FeCN2 [R-3m] was studied in PET-OMat-S (machine-learned potential), where its bulk modulus equals 96 GPa.